Simulation summary

rev-vdW-DF2 predicts that the reaction Ru(EtCp)2* → Ru(cyclo[C(CHCH3)CHCHCHCH])(EtCp)* + H* on Al-terminated RuAl(100) precovered with 14.9 Al per nm² (lateral cell area: 1.61 nm²) (remark: this method missed its lab check on clean surfaces' barriers; the barrier may be too high, as the path starts above the reactants' lowest state; the layer is metastable; only an estimate, as no saddle converged) has an activation barrier from the adsorbed reactant of 1.93 eV, an energy of the transition state relative to the gas-phase reactant of 0.96 eV and an energy of the transition state less that on the clean surface, both relative to the gas of 0.53 eV.
RPBE//rev-vdW-DF2 predicts that the reaction Rh(C2H4)2(acac)* → Rh(C2H4)(acac)* + C2H4* on Rh(211) precovered with 7.3 CO per nm² (1.78 nm² cell, acac: acetylacetonate) (remark: the barrier may be far too high, as the path may not begin at the reactant's lowest pose; a lower path may have been missed; DFT didn't follow the whole path; the reactant is unbound in this method, so this means little) has an activation barrier from the adsorbed reactant of 2.95 eV.
optB88-vdW//rev-vdW-DF2 gives the reaction Ru(C6H6)(tmm)* → Ru(C6H6)* + tmm* on Ru(0001) precovered with 10.1 O per nm² (1.59 nm² cell, tmm: trimethylenemethane) (remark: the same calculation in rev-vdW-DF2 missed its lab check on clean surfaces' barriers; the path may rise further; only an estimate, as no saddle converged) an activation barrier from the adsorbed reactant of 0.62 eV and an energy of the transition state relative to the gas-phase reactant of -0.59 eV.
r2SCAN+rVV10//rev-vdW-DF2 gives Co(CH2CHCH2)(CO)3* ⟶ Co(CH2CHCH)(CO)3* + H* on a 8.1 nm⁻² H-precovered, Si-terminated CoSi2(111) surface (lateral cell area: 1.49 nm²) (remark: the same calculation in rev-vdW-DF2 missed its lab check on clean surfaces' barriers; the layer has a lower arrangement that the search missed; the barrier may be far too high, as the path may not begin at the reactant's lowest pose) an activation barrier from the adsorbed reactant of 0.74 eV.
optB88-vdW//rev-vdW-DF2 gives the reaction Ir(EtCp)(cod)* → Ir(cyclo[C(CHCH3)CHCHCHCH])(cod)* + H* on Ir(111) precovered with 3.7 CO per nm² (1.61 nm² cell, cod: 1,5-cyclooctadiene) (remark: the same calculation in rev-vdW-DF2 missed its lab check on clean surfaces' barriers) an activation barrier from the adsorbed reactant of 0.78 eV.
rev-vdW-DF2 predicts that the dissociation of adsorbed CH2CNHCH2 into adsorbed CH2CNHCH and H on Ni(111) (remark: this method missed its lab check) has an activation barrier from the adsorbed reactant of 0.52 eV.
r2SCAN+rVV10//rev-vdW-DF2 predicts that the reaction Ni(dmap)* → Ni* + dmap* on Al-terminated Ni2Al3(10-11) (dmap: 1-dimethylamino-2-propoxide) (remark: the same calculation in rev-vdW-DF2 missed its lab check; an earlier saddle may be higher) has an activation barrier from the adsorbed reactant of 0.90 eV.
RPBE//rev-vdW-DF2 predicts that MoO2Br2* → MoOBr2* + O* on Mo(110) precovered with 10.7 NH/nm² (lateral cell area: 1.12 nm²) (remark: the layer rearranges into a higher form than its reference, and a lower one may exist; the barrier may be far too high, as the path may not begin at the reactant's lowest pose) has an activation barrier from the adsorbed reactant of 1.28 eV.
r2SCAN+rVV10//rev-vdW-DF2 predicts that the reaction SiClN(C(CH3)(NCH3))(CH3)* → Me-amd* + SiCl* on Sc/Si-terminated ScSi(010) (axes c < a < b) (Me-amd: N,N'-dimethylacetamidinate) (remark: the same calculation in rev-vdW-DF2 missed its lab check; the barrier may be far too high, as the path may not begin at the reactant's lowest pose) has an activation barrier from the adsorbed reactant of 0.59 eV.
RPBE//rev-vdW-DF2 predicts that the reaction AlH(CH3)* → AlH* + CH3* on Al/Cu-terminated θ-CuAl2(101) has an activation barrier from the adsorbed reactant of 0.94 eV.
RPBE//rev-vdW-DF2 predicts that the reaction Al(N(CH3)2)3* → Al(N(CH3)2)2* + N(CH3)2* on Al/Ni-terminated NiAl(110) precovered with 2.4 acac per nm² (1.64 nm² cell, acac: acetylacetonate) (remark: the reactant is unbound in this method, so this means little) has an activation barrier from the adsorbed reactant of 0.76 eV.
optB88-vdW//rev-vdW-DF2 gives the reaction Pt(CH2)(CH3)(cod)* → Pt(CH3)(cod)* + CH2* on Pt(111) (cod: 1,5-cyclooctadiene) (remark: the same calculation in rev-vdW-DF2 missed its lab check; an adsorbate's ring lies on the surface, and has nearly left its metal) an activation barrier from the adsorbed reactant of 0.36 eV.